formula; system; theory; remark; segregation energy at the most stable site, relative to an interstitial site in bulk Cu (negative = favorable segregation) [eV]
O at the Σ5 (210)[001] symmetric tilt grain boundary in fcc Cu; one solute atom per 0.86 nm²; GGA-PBEsol; the same calculation in r2SCAN missed its lab check; -1.17